Calculated properties

SrYRu$_2$Si$_2$ in P4mm, on the lattice of LaYRu2Si2
functional: PBEsol
density of electronic states g(E) within roughly 0.2 eV on either side of the Fermi level: 0.743 states/eV per atom
free-carrier plasma energy averaged over all directions: 2.792 eV
intraband plasma energy for polarisation parallel to the basal plane: 2.667 eV
Drude plasma energy ħω_p along the c axis: 3.028 eV
⟨ρλ⟩ (orientational average): 17.27 10⁻¹⁶ Ω m²
resistivity–mean free path product in the basal plane: 18.31 10⁻¹⁶ Ω m²

Ni2AuSn in Fm-3m
functional: HSE06
density of electronic states g(E) within roughly 0.2 eV on either side of the Fermi level: 0.356 states/eV per atom
average Fermi velocity: 10.04 10⁵ m/s
VRH shear modulus G: 32.79 GPa
Young's modulus E in the Hill approximation: 92.26 GPa
stiffness matrix element C11: 178.9 GPa
stiffness matrix element C12: 158.5 GPa

ScNiAl$_2$ in Cmcm
functional: HSE06
density of electronic states g(E) within roughly 0.2 eV on either side of the Fermi level: 0.303 states/eV per atom

In$_5$Sn in Cmmm
functional: LDA
density of electronic states g(E) within roughly 0.2 eV on either side of the Fermi level: 0.471 states/eV per atom

ScSnTe in P4/nmm, at 1 GPa
functional: PBEsol
density of electronic states g(E) within roughly 0.2 eV on either side of the Fermi level: 0.495 states/eV per atom

AlSc2In in Cmcm, on the lattice of MgSc2In
functional: HSE06
density of electronic states g(E) within roughly 0.2 eV on either side of the Fermi level: 0.426 states/eV per atom

NbHfC in P3m1
functional: MS2
density of electronic states g(E) within roughly 0.2 eV on either side of the Fermi level: 0.972 states/eV per atom
average Fermi velocity: 2.873 10⁵ m/s

palladium in Fm$\bar{3}$m, +0.8% biaxial strain in the (110) plane
functional: WC
density of electronic states g(E) within roughly 0.2 eV on either side of the Fermi level: 2.299 states/eV per atom
average Fermi velocity: 2.870 10⁵ m/s
free-carrier plasma energy averaged over all directions: 7.241 eV
⟨ρλ⟩ (orientational average): 4.202 10⁻¹⁶ Ω m²
lab value: unstrained Pd (Fm-3m): plasma energy = 6.5 eV (crystalline, Drude fit)

MnRu$_3$Ga$_2$ in P$\bar{3}$m1, on the lattice of MnNi3Ga2
functional: HSE06
density of electronic states g(E) within roughly 0.2 eV on either side of the Fermi level: 0.423 states/eV per atom
spin polarization near the Fermi level: 40.68 %
highest spin moment of any atom: 3.572 μ_B

Cs$_2$HgI in Cmcm
functional: r²SCAN+SOC
remark: doubtful
density of electronic states g(E) within roughly 0.2 eV on either side of the Fermi level: 0.425 states/eV per atom

Mn4SSeTe2 in R3m, on the lattice of Zn4SSeTe2
functional: r²SCAN
density of electronic states g(E) within roughly 0.2 eV on either side of the Fermi level: 0.254 states/eV per atom
spin polarization near the Fermi level: -62.24 %
highest spin moment of any atom: 4.481 μ_B

Ga$_2$NAs in P3m1, +1% biaxial strain in the (0001) plane
functional: rMS-RPBEl
density of electronic states g(E) within roughly 0.2 eV on either side of the Fermi level: 0.138 states/eV per atom
E$_{strained}$ − E$_{unstrained}$: 1.678 meV per atom
direction-averaged in-plane stress σ$_{ip}$ (positive for tension): 1.482 GPa